Computed values

## freestanding (011̄2)-oriented α-Al₂O₃ (corundum structure, R3̄c) film 8 cation layers thick, indexed on a 4.8 × 4.8 × 13.0 Å cell, at -2% biaxial strain, bare
PBEsol on r²SCAN+rVV10 geometries results
remark: not checked against measurements
specific surface energy (mean of both faces, relative to the equally strained crystal): 1.88 J/m²
energy relative to the bulk α (corundum, R-3c) phase without strain: 381.1 meV per cation
energy of the equally strained crystal that it was cut from relative to the bulk α (corundum, R-3c) phase without strain: 38.3 meV per cation
absolute vacuum-level difference between the two surfaces: 0.00 eV

## a free-standing (-101) film of 5 cation layers cut from monoclinic (P21/c) HfO2, bare
r²SCAN on r²SCAN+rVV10 geometries results
remark: not checked against measurements
specific surface energy (mean of both faces): 1.61 J/m²
energy with respect to the bulk monoclinic (P21/c) phase: 699.0 meV per cation
absolute vacuum-level difference between the two surfaces: 0.00 eV

## platinum monosilicide (PtSi) (space group Pnma), (201) face, outer planes as cut: Si/Si/Pt/PtSi at depths of 0.0/0.3/0.6/0.9 Å, axes: 5.7 × 3.6 × 6.0 Å
rev-vdW-DF2 results
remark: not checked against measurements
specific surface energy (at mid-range chemical potentials): 1.72 J/m²
specific surface energy (Si-poor limit): 1.80 J/m²
specific surface energy (Si-rich limit): 1.63 J/m²

## a free-standing (100) film of 6 cation layers cut from polar orthorhombic (Pca21) Hf0.5Zr0.5O2, polar axis c, Hf and Zr in alternate planes, 1×2 cell, bare
HSE06 on r²SCAN+rVV10 geometries results
remark: not checked against measurements
specific surface energy (mean of both faces): 1.45 J/m²
energy with respect to the bulk monoclinic (P21/c) phase: 450.7 meV per cation
parent-crystal ΔE vs. bulk monoclinic (P21/c): 66.5 meV per cation
vacuum level difference between the polar faces (positive minus negative): -0.19 eV

## niobium disilicide (NbSi₂) (space group P6₄22), (101̄2) face, outer planes as cut: Si/Si2/Si/NbSi at depths of 0.0/0.5/0.9/1.3 Å
optB88-vdW//rev-vdW-DF2 results
remark: not checked against measurements
specific surface energy (at mid-range chemical potentials): 2.05 J/m²

## ZrAl3 (space group I4/mmm), (103) surface, outer planes as cut: Zr/Al/Zr/Al at depths of 0.0/0.5/0.9/1.3 Å, axes: 4.0 × 4.0 × 17.3 Å
optB88-vdW//rev-vdW-DF2 results
remark: not checked against measurements
specific surface energy (at mid-range chemical potentials): 2.30 J/m²

## W (space group Im-3m), (6 5 -1) surface, unreconstructed, vicinal to (110)
LDA on rescaled PBEsol geometries results
remark: not checked against measurements
specific surface energy: 3.82 J/m²

## TiSi (space group Pnma), (011) surface, outer planes as cut: Ti2/Si2/Si2/Ti2 at depths of 0.0/0.8/1.4/2.2 Å, axes: 6.5 × 3.6 × 5.0 Å
optB88-vdW//rev-vdW-DF2 results
remark: not checked against measurements
specific surface energy: 2.19 J/m²

## nickel monosilicide (NiSi) (space group Pnma), (102) face, outer planes as cut: Si/Ni/Si/Si at depths of 0.0/0.1/0.3/0.4 Å, axes: 5.2 × 3.4 × 5.6 Å
RPBE//rev-vdW-DF2 results
remark: not checked against measurements
specific surface energy (at mid-range chemical potentials): 1.62 J/m²

## rhodium monosilicide (RhSi) (space group Pnma), (110) face, outer planes as cut: Si/Si/Rh/Rh at depths of 0.0/0.4/0.8/0.9 Å, axes: 5.6 × 3.1 × 6.4 Å
rev-vdW-DF2 results
remark: not checked against measurements
specific surface energy (at mid-range chemical potentials): 1.99 J/m²
specific surface energy (Si-poor limit): 2.19 J/m²
specific surface energy (Si-rich limit): 1.79 J/m²

## (010)-oriented freestanding β-Ga₂O₃ (C2/m) film 10 cation layers thick, indexed on a 12.2 × 3.0 × 5.8 Å cell, with 3 HCl taken up on each face per 69 Å² cell
r²SCAN+rVV10 results
remark: not checked against measurements
specific surface energy (mean of both faces, relative to the crystal and free HCl at 0 K): 0.25 J/m²
energy relative to the bulk β (C2/m) phase and free HCl at 0 K: 54.7 meV per cation
reaction energy per HCl taken up by the bare film (negative if exothermic): -2.197 eV

## a free-standing (100) film of 6 cation layers cut from rutile (P42/mnm) SnO2, 2×1 cell, with 2 HCl taken up on each face per 30 Å² cell
PBEsol on r²SCAN+rVV10 geometries results
remark: not checked against measurements
specific surface energy (mean of both faces, relative to the crystal and free HCl at 0 K): -0.43 J/m²
E − E(bulk P42/mnm rutile + free HCl) at 0 K: -135.6 meV per cation
reaction energy per HCl taken up by the bare film (negative if exothermic): -1.609 eV